transition-state theory on r2SCAN+rVV10 run on amorphous SiO2 with 4.1 OH/nm², reaction O-H* + Ru(chd)(CO)3 → O-Ru(CO)3(chd·H)* (Ru(chd)(CO)3 = tricarbonyl(1,3-cyclohexadiene)ruthenium) at a full inhibitor layer of acetic acid (bound by AcOH + OH* → C2H3O2* + H2O; 3.4 per nm²), less one molecule per cell,, surface cell area 1.45 nm², p = 10 Pa (remark: not checked against measurements; an unconfirmed saddle; one patch of a glass that a learned potential made; the product can fall back, so it assumes a further step that takes 1 s; the slab has a lower form; with estimated vibrations) finished: base-10 logarithm of the per-site net rate in s⁻¹ at 150 °C, assuming no competing reactions = -16.0, base-10 logarithm of the per-site net rate in s⁻¹ at 250 °C, assuming no competing reactions = -15.9, base-10 logarithm of the per-site net rate in s⁻¹ at 350 °C, assuming no competing reactions = -15.8
transition-state theory on r2SCAN+rVV10 run on amorphous Si3N4 with 4.3×10¹⁴ cm⁻² NH2 and 4.3×10¹⁴ cm⁻² NH, reaction [C5H9O2]* + MoO2Cl2 → Cl* + [C5H9O2]MoO2Cl at a full inhibitor layer of pivalic acid (bound by tBuCOOH + NH2* → C5H9O2* + NH3; 3.4 per nm²), surface cell area 1.16 nm², p = 10 Pa (remark: not checked against measurements; a higher saddle may lie on the way; an unconfirmed saddle; its edge-sharing tetrahedra may be unusually reactive; one patch of a glass that a learned potential made; the by-product is still bonded; the slab has a lower form; with estimated vibrations) finished: base-10 logarithm of the per-site net rate in s⁻¹ at 250 °C, assuming no competing reactions = -20.1, base-10 logarithm of the per-site net rate in s⁻¹ at 400 °C, assuming no competing reactions = -15.7, base-10 logarithm of the per-site net rate in s⁻¹ at 550 °C, assuming no competing reactions = -12.8